Calculations on atomic N adsorbed on GaN(10-10), with one F on each top Ga and one H on each top N (coverage 1.01 per nm², reacted: NH (with H from the surface, on Ga and N)) with rev-vdW-DF2//r²SCAN+rVV10 (remark: not checked against measurements; other products may be lower) yield a reactive adsorption energy from the gas (negative if exothermic) of -2.24 eV.